DFT results

Within optB86b-vdW, a (010) film of WPt3Ni (about 14 Å thick (on the ordered crystal's own axes), with Au for the outermost Pt) is found to have a work function of 5.41 eV.

Within DFT-PBEsol, an atomically thin sheet of HfTiSSe₃ is found to have a work function of 5.38 eV.

a (100)-oriented ZrTaC₂ surface (P4/nmm, tetragonal) (6.4 Å film) was studied in r2SCAN+SOC, where its work function equals 3.60 eV.

Within MS-B86bl, a (010)-oriented Ca₂PtP surface (Amm2, orthorhombic) (8.6 Å film) is found to have a work function of 2.77 eV.

Within DFT-HSE06, a (110)-oriented film of LuCd (about 13 Å thick, with Pd for the outermost Cd) (remark: doubtful) is found to have a work function of 3.40 eV.

Within DFT-r2SCAN, a (010)-oriented HfTa₂Nb₂C₅ surface (C2/m, monoclinic) (9.0 Å film) is found to have a work function of 3.45 eV.

a (100)-oriented MgMnPd₆ surface (I4mm, tetragonal) (9.7 Å film) was studied in DFT-PBEsol, where its work function equals 4.78 eV.

Within DFT-PBEsol, a (110)-oriented TiRu₂Al surface (P4/mmm, tetragonal) (8.5 Å film) is found to have a work function of 4.68 eV.

Within HSEsol+SOC, the (100) surface of BaAu3Si (I4mm) (4.7 Å film) is found to have a work function of 3.41 eV.

Within MS-B86bl, a (100)-oriented LaCo₂Ga₅ surface (Immm, orthorhombic) (9.9 Å film) is found to have a work function of 4.13 eV.

Within DFT (LDA), a (001)-oriented MgB₄ surface (Pnma, orthorhombic) (3.7 Å film) is found to have a work function of 4.22 eV.

The (100) surface of SrAu2AgGe (Imm2) (8.8 Å film) was studied in DFT-HSE06, where its work function equals 3.69 eV.

Within DFT-PBEsol, a (001)-oriented RhNi₄Cu₄ surface (I4/mmm, tetragonal) (7.0 Å film) is found to have a work function of 4.93 eV.

The (001) surface of Y2GaTe (Cmcm) (10.3 Å film) was studied in DFT-HSE06, where its work function equals 3.00 eV.

a (101̄0)-oriented WNi₂ surface (P6/mmm, hexagonal) (7.0 Å film) was studied in PBEsol+SOC, where its work function equals 4.98 eV.

Within DFT-r2SCAN, a (110)-oriented MgYPdAg surface (F4̄3m, cubic) (21.6 Å film) is found to have a work function of 3.35 eV.

Within DFT-HSE06, a (110)-oriented ScIrCoIn surface (F4̄3m, cubic) (4.4 Å film) is found to have a work function of 3.57 eV.

Within DFT-PBEsol, a (100)-oriented MgRu₂Ge₂ surface (I4/mmm, tetragonal) (4.2 Å film) is found to have a work function of 4.54 eV.

a (101̄0)-oriented Al₅Si surface (P6̄2m, hexagonal) (12.7 Å film) was studied in DFT-HSE06, where its work function equals 4.24 eV.

Within DFT-PBEsol, a (112̄0)-oriented Hf₄BiAsP₂ surface (P6̄m2, hexagonal) (9.3 Å film) is found to have a work function of 4.03 eV.

Within DFT-r2SCAN, a (10-10) film of LiYCu2P2 (about 14 Å thick) is found to have a work function of 4.57 eV.

Within rVV10, an atomically thin sheet of Ag₂TcBr₆ (R3̄, rhombohedral) (2 layers) is found to have a work function of 5.99 eV.

a (110)-oriented Co₄Pt₅Zn surface (P4/mmm, tetragonal) (5.7 Å film) was studied in DFT-r2SCAN, where its work function equals 5.03 eV.

Within DFT-r2SCAN, a (110)-oriented Rh₂NiGe surface (Fm3̄m, cubic) (6.2 Å film) is found to have a work function of 4.63 eV.

Within DFT-PBEsol, a (100)-oriented Sr₂MgRhO₆ surface (I4/m, tetragonal) (11.0 Å film) (remark: not the ground state; doubtful) is found to have a work function of 5.50 eV.

Within DFT (LDA), a (311)-oriented L12 TaIr₃ surface (Pm3̄m, cubic) (3.5 Å film) is found to have a work function of 4.44 eV.

Within DFT-HSE06, a (112̄0)-oriented film of LaIrZn (about 11 Å thick) (remark: doubtful: this k-mesh is coarse for a metal) is found to have a work function of 3.31 eV.

Within HSE12s, the (100) surface of MgZrRh (P4/nmm) (9.7 Å film) is found to have a work function of 3.75 eV.

Within PBEsol+D3, a (110)-oriented AgZnTe₂ surface (I4̄2d, tetragonal) (8.8 Å film) is found to have a work function of 5.36 eV.

Within DFT-HSE06, a (101̄0)-oriented ScCoGe surface (P6̄2m, hexagonal) (16.5 Å film) is found to have a work function of 3.52 eV.

a (010)-oriented Mg₃Ga₂Al surface (Ibam, orthorhombic) (14.2 Å film) was studied in DFT (LDA) (remark: doubtful), where its work function equals 3.39 eV.

Within DFT-PBEsol, the (10-11) surface of Mg2YAs2 (P-3m1) (13.1 Å film) is found to have a work function of 2.60 eV.